Computed values

Q: What does vdW-DF2 give for the zinc mercury iodide ZnHgI4 (P-4m2, no. 115)?
A: The ΔE_f is -0.8 eV per atom.

Q: What does revPBE give for Fe4PbSi3 (R3) (remark: doubtful: it includes the strain energy of another functional's geometry)?
A: The ΔE_f is 0.0 eV per atom.